DFT results

## Al₂CFe₄Mn₂ (space group P4/mmm)
DFT-r2SCAN results
hyperbolic bandwidth: 0.00 eV
⟨ε2^inter⟩ (800–2500 nm): 27

## RhS₈Ti₄ (space group C2/m)
DFT-r2SCAN results
distance between the nearest titanium and sulfur atoms: 2.38 Å
distance between the nearest rhodium and sulfur atoms: 2.42 Å